Simulation summary

the reaction HF* + O* → OH* + F* on Mo(110); RPBE//rev-vdW-DF2; ΔE‡ from the separately adsorbed reactants: 0.08 eV
Langmuir–Hinshelwood step cyclo[C(C(CH2)2)CCHC(CH3)CHCH](a) + O(a) → cyclo[C(C(CH)(CH2))CCHC(CH3)CHCH](a) + OH(a) over Ru(10-15); RPBE//rev-vdW-DF2; ΔE‡ from the separately adsorbed reactants: 1.39 eV
step in which adsorbed CH2CHO and adsorbed O react to give adsorbed CH2CO and adsorbed OH on Ir(111); RPBE//rev-vdW-DF2 (remark: a lower path, on which other bonds change too, may exist); ΔE‡ from the separately adsorbed reactants: 1.40 eV